First-principles data

Crystal  Case  Method  Remark  Quadrupole coupling C_Q of ¹⁷O [MHz]
amorphous InGaZnO4 (cooled at 3 K/ps)  O atom (bonded to 1 In and 2 Zn at 1.87 to 2.07 Å), defect-free, quenched sample 1  LAK on r2SCAN geometries  such values missed their lab check; a learned potential made the glass  3.14